When NaLa(SeO4)2 (space group P-1) is calculated with r2SCAN + SOC, the bandgap (r2SCAN, SOC included) is 4.56 eV.
We ran r2SCAN meta-GGA on V5Sb (space group Cmmm) and found that its rigidity modulus is 75.6 GPa, its E-modulus is 194 GPa, its transverse contraction ratio is 0.28, its theoretical density is 7.19 g/cm^3, its bulk modulus −V(∂P/∂V) is 148 GPa and its universal anisotropic index is 0.17.
When simple cubic Bi (space group Pm-3m) is calculated with r2SCAN+rVV10, the d(log moment)/d(log volume) is 6.17 and the bulk modulus −V(∂P/∂V) is 49.3 GPa. Measurements on Bi (R-3m) find a bulk modulus of 31.3 GPa (293 K).
We ran r2SCAN meta-GGA on Ir2RhZr4 (space group R-3m) and found that its reflectivity at 450 nm is 41 %, its reflectivity at 550 nm is 45 %, its reflectivity at 633 nm is 52 % and its reflectivity at 650 nm is 53 %.
We ran r2SCAN meta-GGA on Ga3Pt4HfY2 (space group P-4m2) and found that its imaginary part of the interband dielectric function at 0.5 eV is 72, its imaginary part of the interband dielectric function at 0.75 eV is 48, its imaginary part of the interband dielectric function at 1 eV is 30, its imaginary part of the interband dielectric function at 1.25 eV is 23, its imaginary part of the interband dielectric function at 1.5 eV is 21 and its imaginary part of the interband dielectric function at 2 eV is 14.
We ran r2SCAN meta-GGA on Rh4Fe3Mg (space group R-3m) and found that its DOS at the Fermi level is 0.30 per eV per atom.
When Sc2Pt7Al12 (space group P-6) is calculated with r2SCAN meta-GGA, the L* is 81, the a* is 0.00, the CIELAB b* is 3 and the C* (CIELAB color) is 3.
We ran r2SCAN+rVV10 on InRb4AsCl12 (space group P4/mmm) and found that its average Bader volume of Rb is 26.9 Å³, its average Bader volume of In is 13.3 Å³, its average Bader volume of As is 9.7 Å³ and its average Bader volume of Cl is 29.8 Å³.
When ZnCuTl2F6 (space group I4/mmm) is calculated with r2SCAN shifted to the HSE06 gap, the photon energy at which the direct absorption coefficient reaches 1 μm⁻¹ is 3.63 eV, the calculated energy difference ΔE (absorption onset minus band gap) is 0.00 eV, the photon energy at which the direct absorption coefficient reaches 10 μm⁻¹ is 4.70 eV, the absorption coefficient at 589 nm from direct transitions is 0.00 per μm and the ideal PCE at 0.5 μm absorber thickness (direct transitions only) is 0.7 %.
We ran r2SCAN+rVV10 shifted to the HSE06 gap on C8H8Cl2CoN2S2 (space group C2/c) and found that its photon energy at which the direct absorption coefficient reaches 1 μm⁻¹ is 2.95 eV, its calculated energy difference ΔE (absorption onset minus band gap) is 0.02 eV, its photon energy at which the direct absorption coefficient reaches 10 μm⁻¹ is 2.99 eV, its absorption coefficient at 589 nm from direct transitions is 0.00 per μm and its ideal PCE at 0.5 μm absorber thickness (direct transitions only) is 4.8 %.
We ran HSE06 hybrid DFT on La3BiO3 (space group C2/m) and found that its calculated VBM–CBM gap is 1.1 eV.
When GaAgTe2 (space group P2_1/c) is calculated with r2SCAN+rVV10, the energy spacing of the two uppermost valence bands is 0.02 eV.
We ran r2SCAN meta-GGA on FrKHfO3 (space group Cmcm) and found that its shortest Hf–O distance is 1.91 angstrom, its shortest K–O distance is 2.66 angstrom and its shortest Fr–O distance is 3.08 angstrom.
When Cd2Ca (space group Imma) is calculated with r2SCAN meta-GGA, the DOS at the Fermi level is 0.56 per eV per atom.
When PuLiCs2At6 (space group Fm-3m) is calculated with HSE06 hybrid DFT, the calculated VBM–CBM gap is 2.4 eV.
We ran r2SCAN+U+rVV10 on ZrTiBr4 (space group Cm) and found that its mean atoms-in-molecules (AIM) charge on Zr is 1.56 e, its mean atoms-in-molecules (AIM) charge on Ti is 1.20 e and its mean atoms-in-molecules (AIM) charge on Br is -0.69 e.